Computed values

r2SCAN0 gives Y<sub>W</sub> in triclinic CuWO<sub>4</sub> (substituted fraction x = 1/4) (remark: not the ground state) a calculated gap between filled and empty levels of 2.823 eV, a net spin moment of the cell of 3 μB and a largest spin moment on one atom of 1.190 μB.

SG4 predicts that Si<sub>In</sub> (site 5 of 8) in In<sub>8</sub>P<sub>3</sub>Sb<sub>5</sub> in Cm, no. 8 (substituted fraction x = 1/24) has a calculated gap between filled and empty levels of 0.000 eV.

DFT-HSE06 gives a neutral As-on-Al antisite (site 2 of 3) in Ga2Al3P4As in Imm2 (30-atom cell) (remark: doubtful) a calculated gap between filled and empty levels of 0.766 eV.

DFT-PBEsol predicts that an Ir(Ni) center in BaNiO2 in Cmcm (1 in 8) has a calculated gap between filled and empty levels of 0.000 eV.